When hexagonal CaGaIn (space group P63/mmc, No. 194) is calculated with SevenNet-l3i5 (machine-learned potential), the elastic constant C44 is 14.91 GPa, the νH is 0.365, the aggregate compressional wave velocity VP is 3.315 km s⁻¹, the transverse acoustic velocity vT in polycrystalline form is 1.530 km s⁻¹ and the Debye temperature from elastic constants is 175.1 K.
When Pr2SeH4 (space group R-3m) is calculated with MACE-MPA-0 (machine-learned potential), the elastic constant C44 is 34.82 GPa, the νH is 0.233, the aggregate compressional wave velocity VP is 4.843 km s⁻¹, the transverse acoustic velocity vT in polycrystalline form is 2.856 km s⁻¹ and the Debye temperature from elastic constants is 384.4 K.
When rhombohedral Pb3CdS4 (space group R-3m, No. 166) is calculated with PET-OMAD-S (machine-learned potential), the elastic constant C44 is 34.56 GPa, the νH is 0.325, the aggregate compressional wave velocity VP is 3.497 km s⁻¹, the transverse acoustic velocity vT in polycrystalline form is 1.779 km s⁻¹ and the Debye temperature from elastic constants is 205.5 K.
When trigonal Nb3Mn8Zn (space group P3m1, No. 156) is calculated with PET-OMat-S (machine-learned potential), the elastic constant C44 is 62.77 GPa, the νH is 0.352, the aggregate compressional wave velocity VP is 5.700 km s⁻¹, the transverse acoustic velocity vT in polycrystalline form is 2.722 km s⁻¹ and the Debye temperature from elastic constants is 388.6 K.
We ran GGA-PBEsol on cubic IrNi7 (space group Fm-3m, No. 225) and found that its elastic constant C44 is 152.3 GPa, its highest spin moment of any atom is 0.778 μ_B, its νH is 0.301, its aggregate compressional wave velocity VP is 5.839 km s⁻¹, its transverse acoustic velocity vT in polycrystalline form is 3.115 km s⁻¹ and its Debye temperature from elastic constants is 466.8 K.
When tetragonal TaPtNi2 (space group P4/mmm, No. 123) is calculated with SevenNet-l3i5 (machine-learned potential), the elastic constant C44 is 61.38 GPa, the νH is 0.385, the aggregate compressional wave velocity VP is 4.460 km s⁻¹, the transverse acoustic velocity vT in polycrystalline form is 1.931 km s⁻¹ and the Debye temperature from elastic constants is 271.8 K.
We ran SevenNet-l3i5+D3(BJ) (machine-learned potential) on tetragonal ordered TiSi0.5Ge0.5O4 (space group I-4m2, No. 119) and found that its elastic constant C44 is 68.15 GPa, its νH is 0.353, its aggregate compressional wave velocity VP is 8.981 km s⁻¹, its transverse acoustic velocity vT in polycrystalline form is 4.281 km s⁻¹ and its Debye temperature from elastic constants is 660.4 K.
When tetragonal Pb5SnSe3S3 (space group P4/mmm, No. 123) is calculated with GGA-PBEsol, the elastic constant C44 is 17.18 GPa, the νH is 0.273, the aggregate compressional wave velocity VP is 3.553 km s⁻¹, the transverse acoustic velocity vT in polycrystalline form is 1.986 km s⁻¹ and the Debye temperature from elastic constants is 220.1 K.
When tetragonal Sr2LaSnO (space group P4/mmm, No. 123) is calculated with SevenNet-0 (machine-learned potential), the elastic constant C44 is 21.96 GPa, the νH is 0.317, the aggregate compressional wave velocity VP is 3.787 km s⁻¹, the transverse acoustic velocity vT in polycrystalline form is 1.961 km s⁻¹ and the Debye temperature from elastic constants is 217.5 K.
We ran SevenNet-l3i5+D3(BJ) (machine-learned potential) on Zn2In3AlO8 (space group R-3m) and found that its elastic constant C44 is 59.76 GPa, its νH is 0.322, its aggregate compressional wave velocity VP is 6.279 km s⁻¹, its transverse acoustic velocity vT in polycrystalline form is 3.218 km s⁻¹ and its Debye temperature from elastic constants is 466.3 K.
When NbRu2Zn (space group Fm-3m) is calculated with GGA-PBEsol, the elastic constant C44 is 116.0 GPa, the νH is 0.336, the aggregate compressional wave velocity VP is 5.878 km s⁻¹, the transverse acoustic velocity vT in polycrystalline form is 2.922 km s⁻¹ and the Debye temperature from elastic constants is 402.4 K.
We ran PET-OMat-S (machine-learned potential) on tetragonal Cd2HgS2Te (space group I-4m2, No. 119) and found that its elastic constant C44 is 18.83 GPa, its νH is 0.352, its aggregate compressional wave velocity VP is 3.348 km s⁻¹, its transverse acoustic velocity vT in polycrystalline form is 1.599 km s⁻¹ and its Debye temperature from elastic constants is 173.1 K.